Task: estimate the r²SCAN+rVV10 result for a free-standing (01-11) film of 6 cation layers cut from hexagonal (P-3m1) La2O3 (Miller indices referred to a 3.9 × 3.9 × 6.1 Å cell, 2×1 surface cell, 5 HF adsorbed per 55 Å² cell on each surface) (remark: not checked against measurements).
Answer: spacing between cation layers 1 and 2 (counted from the surface, mean of both faces) 3.206 Å, spacing between cation layers 2 and 3 (counted from the surface, mean of both faces) 3.087 Å and spacing between cation layers 3 and 4 (counted from the surface, mean of both faces) 2.957 Å